Calculated properties

At the r2SCAN level, ZrP (Fm-3m) (r2SCAN structure) shows a product ρλ of resistivity and mean free path (constant mean free path) of 9.49 ×10⁻¹⁶ Ω m².
According to r2SCAN + spin-orbit coupling, tetragonal Os₂LaSi₂ (I4/mmm) (remark: not checked against measurements) has a product ρλ of resistivity and mean free path (constant mean free path, along a) of 22.3 ×10⁻¹⁶ Ω m², a product ρλ of resistivity and mean free path (constant mean free path, along c) of 10.5 ×10⁻¹⁶ Ω m² and a product ρλ of resistivity and mean free path (constant mean free path, averaged over directions) of 16.3 ×10⁻¹⁶ Ω m².
At the r2SCAN level, tetragonal MoRh₂O₆ (P4₂/mnm) (r2SCAN structure) (remark: it has a gap, or nearly one, in some functional, so may be no metal) shows a product ρλ of resistivity and mean free path (constant mean free path, along a) of 68.8 ×10⁻¹⁶ Ω m², a product ρλ of resistivity and mean free path (constant mean free path, along c) of 49.7 ×10⁻¹⁶ Ω m² and a product ρλ of resistivity and mean free path (constant mean free path, from the conductivity's mean over directions) of 61.0 ×10⁻¹⁶ Ω m².
According to TASK, LiNi2Si (Fm-3m) (remark: not checked against measurements) has a product ρλ of resistivity and mean free path (constant mean free path) of 6.27 ×10⁻¹⁶ Ω m².
According to r2SCAN + spin-orbit coupling, Y3Ge5 (Fdd2) (r2SCAN structure, axes a < c < b) has a product ρλ of resistivity and mean free path (constant mean free path, along a) of 37.1 ×10⁻¹⁶ Ω m², a product ρλ of resistivity and mean free path (constant mean free path, along b) of 19.4 ×10⁻¹⁶ Ω m², a product ρλ of resistivity and mean free path (constant mean free path, along c) of 60.8 ×10⁻¹⁶ Ω m² and a product ρλ of resistivity and mean free path (constant mean free path, from the conductivity's mean over directions) of 31.6 ×10⁻¹⁶ Ω m².
According to PBEsol, C49 TiSi₂ (Cmcm) (remark: not checked against measurements) has a product ρλ of resistivity and mean free path (constant mean free path, along a) of 17.2 ×10⁻¹⁶ Ω m², a product ρλ of resistivity and mean free path (constant mean free path, along b) of 40.0 ×10⁻¹⁶ Ω m², a product ρλ of resistivity and mean free path (constant mean free path, along c) of 17.1 ×10⁻¹⁶ Ω m² and a product ρλ of resistivity and mean free path (constant mean free path, averaged over directions) of 21.2 ×10⁻¹⁶ Ω m².
According to PBEsol, orthorhombic AuTe₂Cl (Cmcm) (r2SCAN structure, axes a < c < b) (remark: without dispersion, so weakly bound layers or chains may lie too far apart; its Fermi surface is small, so slight doping could change this greatly) has a product ρλ of resistivity and mean free path (constant mean free path, along a) of 100 ×10⁻¹⁶ Ω m², a product ρλ of resistivity and mean free path (constant mean free path, along b) of 3080 ×10⁻¹⁶ Ω m², a product ρλ of resistivity and mean free path (constant mean free path, along c) of 118 ×10⁻¹⁶ Ω m² and a product ρλ of resistivity and mean free path (constant mean free path, from the conductivity's mean over directions) of 160 ×10⁻¹⁶ Ω m².
According to r2SCAN + spin-orbit coupling, cubic Al₂PdLi (Fm-3m) (r2SCAN structure) has a product ρλ of resistivity and mean free path (constant mean free path) of 10.9 ×10⁻¹⁶ Ω m².
According to RPBE, AlV₂C MAX phase (remark: not checked against measurements) has a product ρλ of resistivity and mean free path (constant mean free path, along a) of 9.63 ×10⁻¹⁶ Ω m², a product ρλ of resistivity and mean free path (constant mean free path, along c) of 29.3 ×10⁻¹⁶ Ω m² and a product ρλ of resistivity and mean free path (constant mean free path, averaged over directions) of 12.4 ×10⁻¹⁶ Ω m².
At the r2SCAN level, orthorhombic RhSb (Pnma) (r2SCAN structure, axes b < a < c) shows a product ρλ of resistivity and mean free path (constant mean free path, along a) of 22.2 ×10⁻¹⁶ Ω m², a product ρλ of resistivity and mean free path (constant mean free path, along b) of 19.1 ×10⁻¹⁶ Ω m², a product ρλ of resistivity and mean free path (constant mean free path, along c) of 21.1 ×10⁻¹⁶ Ω m² and a product ρλ of resistivity and mean free path (constant mean free path, from the conductivity's mean over directions) of 20.7 ×10⁻¹⁶ Ω m².
At the r2SCAN + spin-orbit coupling level, rock-salt SnSb (Fm-3m) (r2SCAN structure) (remark: without dispersion, so weakly bound layers or chains may lie too far apart) shows a product ρλ of resistivity and mean free path (constant mean free path) of 10.1 ×10⁻¹⁶ Ω m².
According to LAK, L12 Pt₃Y (Pm-3m) (r2SCAN structure) has a product ρλ of resistivity and mean free path (constant mean free path) of 10.9 ×10⁻¹⁶ Ω m².